Calculated properties

formula; system; functional; remark; shortest bond from adsorbate F to surface Rh [Å]; longest Rh-F bond length within the adsorbate [Å]
RhF6 adsorbed on Rh(111) precovered with 9.9 O per nm²; 1.01 nm² cell; rev-vdW-DF2; "the layer rearranges into a higher form than its reference, and a lower one may exist; the search may have missed a lower arrangement of the layer"; 2.07; 2.00